DFT results

Within SevenNet-0 (machine-learned potential), tetragonal Cd₃BN₃ in P4/mmm (remark: without LO-TO splitting) is found to have a highest Γ-point phonon frequency of 1798 1/cm.
A two-dimensional (2D) nanosheet of SnHfS₄ was studied in DFT-PBE, where its computed Eg^dir equals 0.979 eV.